First-principles data

At the r2SCAN+rVV10 level, the reaction P-O + NH3 → P-NH2 + H-O of one molecule with one P-O bond in phosphosilicate glass with one P to eight Si (modelled as Si32P4O74) (at one 1.57 Å bond picked as typical, with the attacked P bonded to 4 O, and the leaving O to 1 P and 1 Si at an angle of 134° to the bond, at the transition state) (remark: the glass is a bond-switching model; the highest of 2 saddles; the H passes by way of another atom; a higher saddle may lie on the way) shows a Bader atomic charge Q of the attacked phosphorus centre of 3.70 e, a Bader charge on the leaving O atom of -1.58 e, a partial charge (Bader) on the molecule's N of -1.40 e and an AIM charge on the hydrogen atom being transferred of 0.57 e.